Calculated properties

At the GGA-PBEsol level, Mo2NiRh [Cmmm] shows a density of states within about 0.2 eV of the Fermi energy of 0.874 states/eV per atom, a mean carrier speed at the Fermi energy of 3.628 10⁵ m/s, a shear modulus (VRH average) of 131.7 GPa, a VRH-averaged elastic modulus E of 341.4 GPa, an intraband plasma frequency ω_p (isotropic average) of 6.144 eV and a direction-averaged resistivity scaling figure of merit (ρ_0λ) of 7.133 10⁻¹⁶ Ω m².

According to HSEsol, TaSrO3 [Imma, no. 74] has a density of states within about 0.4 eV of the Fermi energy of 0.192 states/eV per atom.